Computed values

Q: What does HSE06 give for AlYSn2 (space group I4/mmm)?
A: The D(E) averaged from about 0.2 eV below to about 0.2 eV above EF is 0.350 states/eV per atom and the average vF is 8.664 10⁵ m/s.